DFT results

O vacancy with 2 H atoms added near the interface between Si₄O₅N₂ and Si(001), at a depth of 1.5 Å in amorphous Si₄O₅N₂ from interface 1 by HISS (remark: one site in one model; a metastable level in HSE06; the passivant doesn't stay bonded at the defect; its depth differs with its charge; the same calculation in HSE06 missed its lab check) => thermodynamic transition level ε(+2/+1) relative to the Si valence band maximum 1.02 eV
an O vacancy near the interface of HfO2/SiO2 on Si(001) (model 2), 1.6 Å into the amorphous SiO2 from interface 3, the second interface of SiO2 with HfO2, at a site bonded to 1 Hf + 2 Si by r2SCAN (remark: one site in one model; one charge is only metastable; the defect moves or rebonds away from this site; not converged with the cell's size; the same calculation in HSE06 missed its lab check) => thermodynamic transition level ε(+2/+1) relative to the Si valence band maximum 0.85 eV, thermodynamic transition level ε(+2/0) relative to the Si valence band maximum -0.56 eV
interstitial Si near the interface of SiO2 on Si(001) (model 3), depth 2.3 Å in amorphous SiO₂ measured from interface 1, bonds to 2 O and 2 Si in the +2 charge state and to 3 Si in the -2 state by HISS (remark: one site in one model; one charge is only metastable; includes a wider rearrangement of the stack; the defect moves or rebonds away from this site; not converged with the cell's size; its depth differs with its charge; the same calculation in HSE06 missed its lab check) => thermodynamic transition level ε(+2/0) relative to the Si valence band maximum -0.66 eV, thermodynamic transition level ε(+1/0) relative to the Si valence band maximum -1.60 eV, thermodynamic transition level ε(0/-1) relative to the Si valence band maximum 3.26 eV, thermodynamic transition level ε(0/-2) relative to the Si valence band maximum 2.95 eV
a Si vacancy near the interface of Al2O3 on Si(001), 3.0 Å into the Si from interface 2, the lower (001) face of Si against Al2O3, at a site bonded to 4 Si by r2SCAN (remark: one site in one model; a broken-symmetry spin state; the same calculation in HSE06 missed its lab check) => thermodynamic transition level ε(0/-1) relative to the Si valence band maximum 0.38 eV
interstitial O atom near the interface of a Si₂N₂O layer on Si(001), 0.3 Å on the Si side of interface 2, coordinated by 2 Si at charge 0 and by 2 Si at charge -2 by HISS (remark: one site in one model; one charge is only metastable; its rebonding leaves an atom further out short of a bond; the defect moves or rebonds away from this site; the same calculation in HSE06 missed its lab check) => thermodynamic transition level ε(0/-1) relative to the Si valence band maximum 2.91 eV
O vacancy near the interface of Hf₀.₅Zr₀.₅O₂ on SiO₂ on Si(001), 0.2 Å into the Si from interface 4, the lower (001) face of Si against SiO2, at a site bonded to 2 Si by HISS (remark: one site in one model; one charge is only metastable; the same calculation in HSE06 missed its lab check) => thermodynamic transition level ε(0/-1) relative to the Si valence band maximum 2.96 eV, thermodynamic transition level ε(0/-2) relative to the Si valence band maximum 2.32 eV, thermodynamic transition level ε(-1/-2) relative to the Si valence band maximum 1.68 eV
interstitial H near the interface of ZrO₂/SiO₂ on Si(001), 2.0 Å deep in a-ZrO₂ from interface 3, the 2nd SiO₂/ZrO₂ interface, bonded to 1 O at q = +1, to 2 Zr at q = -1 by r2SCAN (remark: one site in one model; not converged with the cell's size; its depth differs with its charge; the same calculation in HSE06 missed its lab check) => thermodynamic transition level ε(+1/-1) relative to the Si valence band maximum 0.14 eV
Hf on Si's site near the interface of HfO2 on Si(001), 1.3 Å into the Si from interface 2, the lower (001) face of Si against HfO2, at a site bonded to 4 Si by HISS (remark: one site in one model; a metastable level in HSE06; includes a wider rearrangement of the stack) => thermodynamic transition level ε(-1/-2) relative to the Si valence band maximum 1.33 eV